First-principles data

1. Ga3Y2Ge in Pmm2: r2SCAN+rVV10 shear modulus of elasticity 62 GPa, elastic modulus (E) 151 GPa
2. Tb3WO9B in P63: r2SCAN meta-GGA shear modulus of elasticity 67 GPa, elastic modulus (E) 174 GPa
3. Pd2NbTe3 in P21/m: r2SCAN+rVV10 shear modulus of elasticity 20 GPa, elastic modulus (E) 50 GPa
4. CaGe3Se4 in Pm: r2SCAN+rVV10 shear modulus of elasticity 22 GPa, elastic modulus (E) 56 GPa
5. As4S3 (tetraarsenic trisulfide) in R-3m: r2SCAN+rVV10 shear modulus of elasticity 23 GPa, elastic modulus (E) 56 GPa
6. Ag6SnO8S in I41/amd: r2SCAN meta-GGA shear modulus of elasticity 16 GPa, elastic modulus (E) 44 GPa
7. Ca3Al2As4 in C2/c: DFT (PBEsol) shear modulus of elasticity 32 GPa, elastic modulus (E) 80 GPa
8. Zr9Mo4B in P63/mmc: r2SCAN meta-GGA shear modulus of elasticity 48 GPa, elastic modulus (E) 128 GPa
9. CuHfGe2 in P4/nmm: r2SCAN+rVV10 shear modulus of elasticity 81 GPa, elastic modulus (E) 202 GPa
10. Ni2HfSi2 in I4/mmm: r2SCAN meta-GGA shear modulus of elasticity 86 GPa, elastic modulus (E) 225 GPa
11. Re2SnO8 in P-3m1: r2SCAN meta-GGA shear modulus of elasticity 9 GPa, elastic modulus (E) 24 GPa
12. phi-In2Ag in I4/mcm: r2SCAN meta-GGA shear modulus of elasticity 19 GPa, elastic modulus (E) 51 GPa